First-principles data

amorphous SiO2 surface at a coverage of 4.1 OH per nm², C atom (in C3H7Cl2Si; bonded to 2 H, C and Si) of the adsorbed product of the step O-H* + Si(nPr)Cl3 → O-Si(nPr)Cl2* + HCl, θ = 0.69 nm⁻²
functional: PBEsol ΔSCF on r2SCAN+rVV10 geometries
remark: not checked against measurements; one small patch, and a learned potential made the glass; the surface is metastable, as it has a lower form; the product may have lower forms
core-level C 1s binding-energy shift (relative to C bonded to 2 H, C and Si in gaseous Si(nPr)Cl3): -0.57 eV

bare (100)-oriented silicon surface with asymmetric dimers in a primitive (2×2) pattern, C atom (in C2H5; bonded to 3 H and C) of reacted GaEt3 (split into C4H10Ga (on Si) and C2H5 (on Si)), θ = 0.85 nm⁻²
functional: r2SCAN ΔSCF on r2SCAN+rVV10 geometries
remark: not checked against measurements; other products may be lower
C 1s chemical shift ΔE_b against C with 3 H and one C as neighbours in triethylgallium vapour: -0.54 eV
initial-state part of the C 1s shift (relative to C bonded to 3 H and C in gaseous GaEt3): 1.14 eV
final-state (screening) part of the C 1s shift (relative to C bonded to 3 H and C in gaseous GaEt3): -1.68 eV

Ru(0001), with a quarter layer of O in hcp hollows (2×2), C atom (bonded to 3 H and C; 2.4 Å above the adsorbate-free surface's top heavy atom) of intact adsorbed Si(OEt)4, coverage 0.99 per nm²
functional: PBEsol ΔSCF on r2SCAN+rVV10 geometries
remark: not checked against measurements; the hole is probably overscreened in this small cell
core-level C 1s binding-energy shift (relative to C bonded to 3 H and C in gaseous Si(OEt)4, after adding the adsorbate-free surface's work function): -0.42 eV

clean (110) surface of molybdenum, C atom (bonded to 2 H and 2 C; one of 2 alike) of intact adsorbed BuSH, θ = 0.89 nm⁻²
functional: RPBE ΔSCF on r2SCAN+rVV10 geometries
remark: not checked against measurements; at best metastable, as a reacted form is lower; the hole is probably overscreened in this small cell; a charge-transfer final state, so the main line may lie higher
core-level C 1s binding-energy shift (relative to C bonded to 2 H and 2 C in gaseous BuSH, 1.52 and 1.53 Å from its heavy neighbours, after adding the adsorbate-free surface's work function): -1.00 eV

bare α-Al2O3 (0001) substrate, C atom (bonded to H, 2 C and Mg; C-C 1.40 to 1.45 Å, C-Mg 2.50 Å) of intact adsorbed MgCp2, θ = 0.73 nm⁻²
functional: r2SCAN ΔSCF on r2SCAN+rVV10 geometries
remark: not checked against measurements; partly dissociated, with a bond stretched by over 18%
C 1s binding energy shift relative to C bonded to H, 2 C and Mg in gas-phase MgCp2: -1.16 eV
initial-state part of the C 1s shift (relative to C bonded to H, 2 C and Mg in gaseous MgCp2): -0.16 eV
final-state (screening) part of the C 1s shift (relative to C bonded to H, 2 C and Mg in gaseous MgCp2): -1.00 eV